Simulation summary

## Au, neutral H_{i} center, 27-atom simulation cell
PBEsol results
displacement d_max of the most displaced host atom: 0.096 Å

## AlGaO3 (space group R32), neutral H_{i} center, 40-atom simulation cell
PBEsol results
displacement d_max of the most displaced host atom: 0.234 Å

## RuCuAl4 (space group P4/mmm), neutral Al_{i} center, 24-atom simulation cell
r²SCAN results
displacement d_max of the most displaced host atom: 0.059 Å

## SiO2 (space group I-4), neutral Si interstitial, 36-atom cell
PBE results
displacement d_max of the most displaced host atom: 1.320 Å

## SnGe3 (space group P63mc), neutral F interstitial, 32-atom cell
PBE results
displacement d_max of the most displaced host atom: 0.075 Å

## Li2TaNbO6 (space group Amm2), neutral O vacancy (next to 1 Nb), 30-atom cell
PBE results
displacement d_max of the most displaced host atom: 0.654 Å

## Sr2Pb2O3S (space group Fmm2), neutral V_{O} center (site 1 of 2), 32-atom simulation cell
rev-vdW-DF2 results
remark: doubtful
displacement d_max of the most displaced host atom: 0.632 Å

## InAlPAs (space group Pmm2), neutral Al interstitial, 32-atom cell
LDA results
displacement d_max of the most displaced host atom: 0.125 Å